DFT results

1. α-alumina, Ge(Al), charge 0, spin 1/2, about C3 symmetry, nucleus: O with 4 Al at 1.84 to 1.99 Å, 4.18 Å from the atom with the most spin, mean of 3 alike: r2SCAN on HSE06 geometries (remark: this charge is never the stable one) CQ(¹⁷O) 2.09 MHz, spin density integrated over the atom's Voronoi cell 0.006 electrons
2. non-crystalline In-Ga oxide of metal composition In:Ga = 1:5, Ga atom (neighbours O at 1.78, 1.84 and 1.87 Å; nearest metal In at 2.67 Å; 2.27 Å from the defect) at an O vacancy holding one H (charge 0; as H on metal; the missing O was bonded to 1 In and 2 Ga; nearest metals In at 1.9 Å, Ga at 2.0 Å, Ga at 2.3 Å, Ga at 3.2 Å and Ga at 3.6 Å): HSE06 on r2SCAN geometries (remark: not checked against measurements; a learned potential made the glass; this method's Ga and In couplings were 30 to 70% too small in two measured radicals; the isotropic part lacks core polarization; this form is never the stable one in HSE06) ⁶⁹Ga isotropic HFC constant 1122 MHz, ⁶⁹Ga principal hyperfine coupling (smallest in magnitude) 1058 MHz, principal ⁶⁹Ga hyperfine coupling constant of intermediate magnitude 1060 MHz, ⁶⁹Ga hyperfine coupling Azz (largest-magnitude principal value) 1249 MHz
3. bare TiSi2(001) in the C54 phase, MoCl5 adsorbed on a full inhibitor layer of butylphosphonic acid (bound by BuPO3H2 → PC4H10O3* + H*; 3.8 per nm²), at a gas pressure of 10 Pa, in a 1.57 nm² simulation cell: transition-state theory on optB88-vdW//r2SCAN+rVV10 (remark: not checked against measurements; each molecule is taken to wait as the bound ion; the adsorbed precursor is ionized, so this holds only at about one per cell; the slab has a lower form; with estimated vibrations) base-10 logarithm of the equilibrium fractional coverage of the intact adsorbate at 400 °C, without reactions 0.0
4. β-silicon nitride, N(Si), spin-polarized, total moment 0 μB at charge state +1 and 1 μB at charge state 0: DD-r2SCAN + one-dimensional multiphonon theory with HSE06 coupling (remark: a lower electronic state was found; the carrier changes its orbital on the way; such values missed their lab check badly, and real capture can be far faster) σp(T = 300 K) for direct multiphonon capture of a hole at a defect of charge 0 2.5e-15 cm²